Calculated properties

Formula  Symmetry  System  Method  Result
Sc6ZnS2  P-62c  -  r²SCAN  DOS within ~0.4 eV of E$_F$ 0.979 states/eV per atom; energy per atom referenced to the P$\bar{6}$2m-ordered phase with 0% unlike pairs -41.29 meV/atom
C$_{32}$H$_{22}$O$_2$  P2$_1$/c, no. 14  at 2 GPa  TASK  orientationally averaged effective hole mass (harmonic average) 0.750 m_e
NaAs$_3$O$_4$Br$_2$  Amm2, no. 38  -  MACE-MPA-0 (machine-learned potential)  formation energy from the elements -1.16 eV per atom
TeAsI  P3m1, no. 156  -  vdW-DF3-opt1  calculated energy gap 0.96 eV